Calculated properties

heavily tin-doped 3C-SiC (F-43m) with 1.56% silicon-site substitution (7.6×10²⁰ cm⁻³), periodically doped with neutral impurities, r2SCAN cell parameters from before doping, excluding SOC by DFT-r2SCAN (remark: not checked against measurements) => ΔE_V on doping (host-core aligned) 0.015 eV, fraction of spectral weight preserved at the valence band edge 95 %, tin character of the valence band edge 1.9 %, CBM energy of the doped crystal relative to the pristine CBM, after alignment at the host cores 0.009 eV, remaining spectral weight at the bottom of the conduction band 99 %, Sn-projected weight of the conduction-band edge 2.0 %